Calculated properties

r²SCAN with a full core hole run on amorphous multicomponent oxide with In, Ga and Zn cations in a mole ratio of 1:4:1, O atom (neighbours Ga at 1.86 Å (which has 4 O), Ga at 1.88 Å (4 O), Ga at 1.89 Å (5 O)), defect-free, quenched sample 4, 1 eV broadening, energy scale calibrated to ZnO's measured peak (remark: such values missed their lab check; a learned potential made the glass) finished: oxygen K-edge photoabsorption onset (defined by σ reaching 0.25 Mb) = 532.98 eV, absorption-weighted mean photon energy ⟨E⟩ at the O K edge from 528 to 548 eV = 538.81 eV, energy of the 1st of 2 peaks in the oxygen K-edge X-ray absorption spectrum = 534.7 eV, O K-edge absorption peak energy (2nd of 2 peaks) = 538.2 eV
harmonic transition-state theory on optB88-vdW//rev-vdW-DF2 run on elementary step Al(N(CH3)2)F2* → F* + Al(N(CH3)2)F* on the Al termination of Ni2Al3(10-11) (remark: the same calculation in rev-vdW-DF2 missed its lab check on barriers) finished: log10 of the rate constant of the forward reaction in s⁻¹ at 200 °C = 7.2, log10 of the rate constant of the forward reaction in s⁻¹ at 300 °C = 8.3, log10 of the rate constant of the forward reaction in s⁻¹ at 400 °C = 9.0, log10 of the backward rate constant in site⁻¹ s⁻¹ at 300 °C and unit coverages = 11.2, log10 of the reaction probability per incident gas molecule at 300 °C = 0.0
harmonic transition-state theory on rev-vdW-DF2 run on splitting of surface-bound Si2H6 into 2 surface-bound SiH3 fragments on molybdenum(321) with a pre-existing bromine coverage of 6.3 atoms per nm², 1.11 nm² cell (remark: this method missed its lab check on clean surfaces' barriers; the barrier may be far too high, as the path may not begin at the reactant's lowest pose; the layer rearranges into a higher form than its reference, and a lower one may exist; only an estimate, as no saddle converged) finished: log10 of the reactive uptake coefficient at 300 °C, excluding site blocking by the layer = -1.8
r²SCAN+rVV10 on rescaled PBEsol geometries run on TiN in Fm-3m, B step (close-packed, with a triangular microfacet) on the Ti-ended (111) surface, unreconstructed, one layer high, from the vicinal (332) surface with terraces 13.8 Å wide, second lowest-energy edge termination in PBEsol at midway chemical potentials, whose least coordinated atom is Ti with 2 neighbours, with 0.33 fewer N atoms per period than the crystal and its terraces would have (remark: run without spin, though a magnetic state lies lower; such dipoles came out smaller than the few measured ones) finished: step-induced dipole moment μ per edge repeat (μ > 0 lowers the work function) = 0.562 D
binary-encounter-Bethe (BEB) theory on G0W0 levels//ωB97X-D3(BJ) run on gaseous SnMe3(iPr), name: isopropyltrimethyltin (remark: not checked against measurements) finished: electron impact energy at maximum σ_ion = 68 eV
r2SCAN run on AlP:Ge (F-43m, N_Ge = 7.6×10²⁰ cm⁻³, 3.12% of P sites), periodic array of neutral dopants, at the undoped r2SCAN lattice, site symmetry -43m, no spin-orbit coupling (remark: not checked against measurements; another form is close in energy, and other methods may prefer it; its carriers are neither clearly free nor bound; the valence band edge is ill-defined) finished: calculated average energy above Ev of the dopant-induced gap band in the majority-spin channel = 0.11 eV, calculated in-gap impurity band minimum above the VBM (majority spin) = -0.04 eV, calculated majority-spin in-gap impurity band maximum above the valence band edge = 0.25 eV, electron occupancy of the in-gap impurity band in the majority-spin channel = 99 %, Ge-projected weight of the in-gap impurity band (majority spin) = 25 %, degree of localisation of the majority-spin in-gap impurity band on the atoms neighbouring Ge = 12 %
r²SCAN on r²SCAN+rVV10 geometries run on AlN(10-10) with one NH2 on each surface Al atom and one H on each surface N atom, N atom (in H7N3Ta; bonded to 2 H and Ta; one of 2 alike) of the adsorbed product of the step N-H* + N-Ta(NH2)4* → (N)2Ta(NH2)3* + NH3 (earlier: TaCl5 binds at N-H and loses Cl as HCl, then NH3 replaces the grafted group's Cl with NH2, releasing HCl (four times)), coverage 1.08 per nm² (remark: one NH2 had gained or lost an atom beforehand, which the equation doesn't show; the product may have lower forms) finished: ground-state QTAIM charge of N = -1.39 e, Bader charge on core-ionised N, counting the hole's positive charge = -1.26 e, increase in the adsorbate's Bader electron population with the core hole (an overestimate of the charge transfer) = 0.27, difference between the highest and lowest initial-state N 1s shifts of like atoms = 0.06 eV
PBE0-D3(BJ)/SMD//B3LYP-D4 with 12 explicit outer waters run on reaction [Pd(C5H7O2)(H2O)2]⁺(aq) ⇌ [Pd(C5H7O2)(OH)(H2O)](aq) + H⁺(aq), ligand, in any protonation state: acetylacetonate (remark: the same calculation in ωB97M-V/SMD missed its lab check; the method's mean absolute error on like measurements is 2.2 log units) finished: pK_a at 25 °C = 7.0
r²SCAN+rVV10 run on zinc blende GaN with Sr on 8.33% of the cation sites and Hf on 8.33% of the cation sites, stress-free, one quasi-random Ga40Sr4Hf4N48 cell (remark: the same calculation in HSE06 missed its lab check) finished: calculated Eg (counting any defect levels) = 1.62 eV
r²SCAN molecular dynamics run on initially bare Al(111), then modified (added O: 3.6 per nm²), recoil ejection of AlO from the surface, kick along the outward normal to the group AlO as a whole with ligands that it shared with its neighbours, which has 6 Al-Al, 1 Al-O and 2 O-Al bonds to the surface and whose Al lies 0.61 Å below the highest atom, 0.83 nm² cell at 0 K, one trajectory after a recoil of 12.33 eV finished: mag. moment on the AlO (atomic spheres, 175.65 fs) = 0.40 Bohr magnetons
binary-encounter-Bethe (BEB) theory on G0W0 levels//ωB97X-D3(BJ) run on gaseous GaF(OH)2, name: fluorodihydroxogallium (remark: not checked against measurements) finished: electron-impact ionisation rate coefficient for Maxwellian electrons at kT = 2 eV = 5.6e-17 m³/s, electron-impact ionisation rate coefficient for Maxwellian electrons at kT = 3 eV = 6.9e-16 m³/s, electron-impact ionisation rate coefficient for Maxwellian electrons at kT = 5 eV = 6.1e-15 m³/s, electron-impact ionisation rate coefficient for Maxwellian electrons at kT = 10 eV = 4e-14 m³/s
PBEsol on rescaled r²SCAN geometries run on AlCTi2 in P63/mmc, No. 194, F at a vacancy trap on the C sublattice, F next to 6 Ti, including the vacancy's formation, F taken from F2 gas, removed C referred to the pure element (remark: not checked against measurements) finished: E_sol (no ZPE) = -1.22 eV, energy of solution corrected for zero-point vibrations using r2SCAN frequencies = -1.20 eV
r2SCAN run on bixbyite In2O3 in Ia-3, Re on In's site, on the In site with 6 O neighbours at a mean 2.19 Å, net spin 1 μB at charge +3 and 2 μB at charge +2 (remark: this method missed its lab check) finished: trap level Et − Ev (2+/3+) = 0.97 eV, trap depth Ec − Et (2+/3+) = 0.70 eV
RPBE//r²SCAN+rVV10 run on otherwise H-covered Ge(001)-2×1, reaction PH2* + H* → PH* + H2(g) (elimination from an adsorbed fragment; the group's H leaves with the other site's H) at the two atoms of one dimer (Ge-PH2 and Ge-H), 2.56 nm² cell (remark: not checked against measurements; the path's product lies well above the lowest) finished: ΔE‡_rev (adsorbed products) = 0.05 eV
HISS run on α-Al2O3 in R-3c, Re on Al's site, net spin 2 μB at charge 0 and 1 μB at charge -1 (remark: such values missed their lab check) finished: photoluminescence linewidth at 0 K for recombination of a conduction-band electron with the defect in charge state 0 = 0.70 eV, spectral width of the emission at T = 0 K (h⁺ capture, initial q = -1) = 0.73 eV
rev-vdW-DF2 run on the reaction NH2* → NH* + H* on Al/Cu-terminated θ-CuAl2(101) finished: N–H distance in the transition state, breaking bond = 1.52 Å, transition-state imaginary-mode wavenumber with immobile slab atoms, sign dropped = 1256 1/cm, Q_ads^TS (Bader, net) = -1.29 e, ZPE correction to the forward barrier = -0.22 eV